{"compound": "ZrHf5N6", "space_group": "Cm", "system": "neutral vacancy on the N sublattice (VN) (site 4 of 6), 36-atom simulation cell", "method": "r2SCAN meta-GGA", "average DOS within approximately ±0.4 eV of the Fermi level [states/eV per atom]": 0.255}
{"compound": "V2Nb3TaC3", "space_group": "P3m1", "method": "r²SCAN+SOC", "average DOS within approximately ±0.4 eV of the Fermi level [states/eV per atom]": 0.451}
{"compound": "Ru5NiAl6", "space_group": "P4/mmm", "system": "Au substituting for Ru (site 2 of 3), 1 in 20", "method": "mBEEF", "average DOS within approximately ±0.4 eV of the Fermi level [states/eV per atom]": 0.549}
{"compound": "SnRhIrHf", "space_group": "I-4m2", "method": "mBEEF", "remark": "doubtful", "average DOS within approximately ±0.4 eV of the Fermi level [states/eV per atom]": 0.354}
{"compound": "SnInSb", "space_group": "P3m1", "system": "Ga atom occupying a Sn lattice site (GaSn), 11.1% Ga-doped", "method": "r²SCAN-L", "average DOS within approximately ±0.4 eV of the Fermi level [states/eV per atom]": 0.418}
{"compound": "Zn3Ni2Sr", "space_group": "P6/mmm", "system": "Fe atom occupying a Ni lattice site (FeNi), on 1 of 12 sublattice sites", "method": "DFT (PBEsol)", "average DOS within approximately ±0.4 eV of the Fermi level [states/eV per atom]": 0.538, "spin polarisation of the electronic states near the Fermi level [%]": -7.21, "cell spin magnetic moment [Bohr magnetons]": 1.813, "maximum local spin moment [Bohr magnetons]": 2.207}
{"compound": "Ta3Nb5C4N4", "space_group": "Cm", "method": "HSE06 hybrid DFT", "remark": "doubtful: the cell isn't fully relaxed", "average DOS within approximately ±0.4 eV of the Fermi level [states/eV per atom]": 0.310}
{"compound": "Al2Zn13", "space_group": "R-3m", "system": "neutral vacancy on the Zn sublattice (VZn) (6-fold site), 30-atom simulation cell", "method": "optPBE-vdW", "average DOS within approximately ±0.4 eV of the Fermi level [states/eV per atom]": 0.348}
{"compound": "Ga6Mn", "space_group": "Cmcm", "system": "Zn atom occupying a Ga lattice site (ZnGa) (site 2 of 3), on 1 of 24 sublattice sites", "method": "DFT (PBEsol)", "average DOS within approximately ±0.4 eV of the Fermi level [states/eV per atom]": 0.336}
{"compound": "AuNi3Sb8", "space_group": "R-3", "method": "DFT (PBEsol)", "average DOS within approximately ±0.4 eV of the Fermi level [states/eV per atom]": 0.373, "G_VRH [GPa]": 44.96, "Hill Young's modulus EH [GPa]": 117.2, "stiffness matrix element C11 [GPa]": 157.2, "stiffness matrix element C12 [GPa]": 65.48, "stiffness matrix element C13 [GPa]": 75.85}
{"compound": "Ti5Sc3N8", "space_group": "R-3m", "system": "O atom occupying a N lattice site (ON) (next to 3 Sc and 3 Ti), 12.5% O-doped", "method": "HSE06 hybrid DFT", "average DOS within approximately ±0.4 eV of the Fermi level [states/eV per atom]": 0.292}
{"compound": "Sn15BeMn8", "space_group": "Imm2", "method": "SOGGA", "average DOS within approximately ±0.4 eV of the Fermi level [states/eV per atom]": 0.602, "spin polarisation of the electronic states near the Fermi level [%]": -26.07, "maximum local spin moment [Bohr magnetons]": 2.231}
{"compound": "PuH2", "space_group": "Fm-3m", "system": "La substituting for Pu, 1 in 8", "method": "HSE06 hybrid DFT", "remark": "not the ground state", "average DOS within approximately ±0.4 eV of the Fermi level [states/eV per atom]": 0.210, "spin polarisation of the electronic states near the Fermi level [%]": 5.14, "cell spin magnetic moment [Bohr magnetons]": 36.89, "maximum local spin moment [Bohr magnetons]": 4.508}
{"compound": "GaZn3Ni3", "space_group": "R-3m", "system": "Si atom occupying a Ga lattice site (SiGa), on 1 of 4 sublattice sites", "method": "r2SCAN meta-GGA", "average DOS within approximately ±0.4 eV of the Fermi level [states/eV per atom]": 0.436}
{"compound": "TaMo3", "space_group": "Immm", "method": "DFT (PBEsol)", "average DOS within approximately ±0.4 eV of the Fermi level [states/eV per atom]": 0.502, "G_VRH [GPa]": 116.0, "Hill Young's modulus EH [GPa]": 303.7, "Hill-averaged Poisson ratio": 0.309, "polycrystalline longitudinal elastic wave velocity vl [km/s]": 5.833, "transverse elastic wave velocity in the polycrystal [km/s]": 3.069}
{"compound": "ZnCu2Sc3", "space_group": "P4/mmm", "method": "v2-sregTM", "average DOS within approximately ±0.4 eV of the Fermi level [states/eV per atom]": 0.813}